DFT results

Formula & Symmetry & Case & Theory & Remark & Result \\
\hline
intermetallic Y$_{3}$NiIn$_{2}$Ga$_{3}$ & P$\bar{6}$2m, hexagonal & (10$\bar{1}$0) surface, 12.3-Å-thick slab & hybrid DFT (HSE06) & - & calculated band gap E$_{g}$ 0.00 eV \\
orthorhombic CuGeO3 & Pmma & Cr substituting for Ge, 1 in 6 & r2SCAN+rVV10 & not the ground state; doubtful: two programs disagree under rVV10 & total spin moment per cell 8 μB \\
lanthanum platinum arsenide (LaPtAs) & - & slab cut parallel to the (110) plane, approximately 7 Å thick, indexed in the unit cell of the ordered structure & DFT (r2SCAN) & - & VBM depth below vacuum 3.62 eV \\
LiFePO$_{4}$ & Cmcm, orthorhombic & Cr dopant on a Fe site, substitution level 1/4 & r2SCAN+rVV10 & - & calculated maximum bandgap in the neighbourhood of the Fermi energy 0.383 eV; calculated HOMO-LUMO gap 0.226 eV \\
intermetallic MnFePdNi & P3m1, trigonal & (11$\bar{2}$0) surface, 5.1-Å-thick slab & DFT-PBEsol & - & calculated band gap E$_{g}$ 0.00 eV \\
intermetallic CaPd$_{4}$In$_{2}$ & - & slab cut parallel to the (100) plane, ~8 Å thick, indexed on the ordered crystal's axes, outermost In replaced by Tl & DFT (LDA) & - & workfunction 4.31 eV \\
tantalum tungsten arsenide (Ta$_{5}$WAs$_{6}$) & Amm2, orthorhombic & - & MS-B86bl & doubtful: it includes the strain energy of another functional's geometry & ΔE$_{f}$ -0.40 eV atom⁻¹ \\
B2 ScIr & Pm$\bar{3}$m, cubic & - & HISS & - & calculated band gap E$_{g}$ 0.00 eV \\
intermetallic Sc$_{3}$CoAu$_{2}$ & P4/mmm, tetragonal & Zn dopant on an Au site, x_Zn = 25% & DFT (LDA) & - & mean density of states in a window of roughly ±0.4 eV centred on E$_{F}$ 0.790 states/eV per atom; highest spin magnetic moment among all atomic sites 0.000 μB \\
ordered In$_{0.625}$Ga$_{0.375}$P$_{0.5}$As$_{0.5}$ & R3m, rhombohedral & Sb dopant on a P site (site 3 of 4), substitution level 1/12 & r2SCAN+D3(BJ) & - & ΔE$_{sub}$ 0.85 eV \\
V3W2Mo3 & Immm & (100) surface, 7.7 Å film & DFT (r2SCAN) & - & workfunction 3.99 eV \\
SnPtS$_{2}$Te$_{2}$ & Pm, monoclinic & - & MACE-MPA-0+D3(BJ) (machine-learned potential) & - & G$_{VRH}$ 21.02 GPa; VRH Young's modulus 56.01 GPa; Poisson's ratio (Hill) 0.332 \\
lithium thallium zinc selenide (LiTlZnSe$_{2}$) & C2/m, monoclinic & - & DFT (r2SCAN) & - & average electron effective mass 0.29 m0 \\
Ce2Mn3FeGe4 & C222 & - & PET-OMat-S (machine-learned potential) & - & B$_{0}$ 100 GPa \\
intermetallic MgCu$_{5}$ & F$\bar{4}$3m, cubic & neutral Cu vacancy defect (6-fold site), cell size N$_{atoms}$ = 48 & DFT (r2SCAN) & - & mean density of states in a window of roughly ±0.4 eV centred on E$_{F}$ 0.341 states/eV per atom \\
Ru2Si & C2/m & (001) surface, 10.8 Å film & r2SCAN+rVV10 & - & mean density of states in a window of roughly ±0.2 eV centred on E$_{F}$ 0.657 states/eV per atom \\